{"compound": "CdHgZn4Se2Te4", "space_group": "#5", "method": "Stillinger-Weber (force field)", "VRH shear modulus G [GPa]": 21.70, "E_Hill [GPa]": 57.42, "maximum zone-centre vibrational frequency of the computational cell [1/cm]": 301.1, "mixing energy relative to HgZn2SeTe2 and CdZn2SeTe2 in the Imm2 structure [meV atom⁻¹]": -0.068, "ν (Hill average)": 0.323, "vL (polycrystal) [km s⁻¹]": 3.684}